Simulation summary

Pd2Cu3Ga8 [Cmmm] was studied in PET-OMat-S (machine-learned potential) (remark: doubtful: it relaxed to a cell whose proportions differ from the given one's by over 8%; without LO-TO splitting), where its maximum zone-center phonon frequency (no LO-TO splitting) equals 213 cm^-1.
the (110) GeSi2 surface [No. 141] (9.6 Å layer with hydrogen surface passivation) was studied in r2SCAN, where its calculated minimum direct band gap equals 1.529 eV.
Within PET-OMAD-S (machine-learned potential), Zn4SnSi3P8 [C2] is found to have an enthalpy of formation of -0.27 eV atom⁻¹.
Within HSE06, Ba substituting for Rb in Mg2NaRbP2 [No. 99] (1 in every 8 substituted) (remark: doubtful: the k-mesh, or the interpolation on it, may be too coarse) is found to have a calculated largest Eg near the Fermi energy of 1.607 eV, a total spin moment per cell of 1 μB and a largest local magnetic moment (spin contribution) of 0.013 μB.
A neutral Al vacancy (8-fold site) in AlFe2Si [No. 221] (32-atom supercell) was studied in r2SCAN, where its DOS near EF (about ±0.4 eV) equals 0.416 states/eV per atom, its spin polarization near the Fermi level equals -44.21 %, its total spin moment per cell equals 7.841 μB and its largest local magnetic moment (spin contribution) equals 1.351 μB.
A neutral Rh vacancy in Ga2PdRhSc4 [No. 166] (32-atom supercell) was studied in PBEsol, where its DOS near EF (about ±0.4 eV) equals 0.670 states/eV per atom.
Within PBEsol, a slab model of the (001) surface of TiRbSe2 (thickness: approx. 8 Å, indexing: ordered cell, substitution: Te for outermost Se) is found to have an average nearest-neighbor distance of 2.703 Å, a thickness between the outermost atoms of 7.274 Å and a separation between a replacement atom and the closest atom in the rest of the thin film of 2.523 Å.
Si substituting for Sb in Hf4C2SbTe [No. 187] (1 in every 4 substituted) was studied in PBEsol, where its DOS near EF (about ±0.4 eV) equals 0.334 states/eV per atom.
the (10-10) ZnNiCe surface [No. 189] (thickness t = 11.9 Å) was studied in PBEsol, where its total magnetic moment per atom equals 0.10 μB per atom.
Within rVV10, neutral O at an interstitial site in SnS [No. 11] (32-atom supercell) is found to have a calculated largest Eg near the Fermi energy of 0.862 eV and a calculated highest occupied to lowest unoccupied eigenvalue gap of 0.862 eV. Experimentally, undoped SnS (orthorhombic, Pnma) has a band gap of 1.08 eV (single crystal, 300 K, indirect, optical absorption).
NbNi [P4/nmm] was studied in MACE-MPA-0 (machine-learned potential), where its volume equals 14.5 Å³/atom.
Within r2SCAN, NiPt2Ti3Si3 [No. 156] is found to have a hole eff. mass (directional harmonic avg.) of 2.003 m_e.